| Compound | Symmetry | System | Functional | Remark | Relaxed ΔW_sep per Ge atom (bulk-to-surface E_seg, negative if embrittling) [eV] | Relative change in relaxed work of separation with respect to the pure crystal [%] | Relaxed cleavage energy (sum over both faces) [J/m²] |
|---|---|---|---|---|---|---|---|
| MoSi2 (molybdenum silicide) | I4/mmm, tetragonal | decohesion at a (001) layer of germanium atoms substituting for silicon, C11b structure, 2.44 Ge per nm² or 1 per 4 primitive cells of the plane, neutral cell, cut between atomic planes 1.33 Å apart, with Si outermost on both sides | r2SCAN+rVV10 on r2SCAN geometries | not checked against measurements | -0.84 | -6.0 | 5.15 |